Crystal & Symmetry & System & Theory & Remark & Result \\
\hline
NbPt$_3$ & Pm-3m, #221 & in the NbIr$_3$ lattice & HSE06 & - & bulk modulus 369 GPa \\
TaNbMoS$_6$ & Cm, #8 & - & rev-vdW-DF2 & doubtful & density of states within about 0.2 eV of the Fermi level 0.337 states/eV per atom \\